When a (101)-oriented LaNi4Si2 surface (space group I4/mcm, tetragonal) (5.1 Å thick layer) is calculated with DFT (r2SCAN), the mean distance to the nearest neighbour is 2.352 Å, the distance between the film's outermost nuclei is 4.366 Å and the shortest distance between two atoms is 2.266 Å.

We ran hybrid DFT (HSE06) on Sb substituting for Sn (next to 3 Ge and 1 Sn) in Sn3Ge3Si2 (space group Pm) (1 in 12) (remark: doubtful: it includes the strain energy of another functional's geometry) and found that its substitution energy is 0.6 eV.